Calculated properties

r2SCAN meta-GGA gives Fe10InSn in C2/m a mean distance from the In site to its 14 nearest neighbours of 2.770 Å.